Computed values

* V6Pd2CuAu (space group Amm2), -1% uniaxial strain along [001]: r2SCAN meta-GGA maximum first-shell Cu–neighbour separation r_max 3.181 Å, mean transverse strain ε_trans 0.419 %
* BaCu3O4 (space group Cmmm, no. 65), +4.5% uniaxial strain along [001]: r2SCAN meta-GGA (remark: doubtful: two programs disagree under PBEsol) maximum first-shell Cu–neighbour separation r_max 1.930 Å